1. Ga₂B₂N₃As (P3m1), P = 2 GPa: r2SCAN+rVV10 R(589 nm) 71.23 %, n at 589 nm 0.760, k at 589 nm 2.732, n at 193 nm 1.385, k at 193 nm 1.730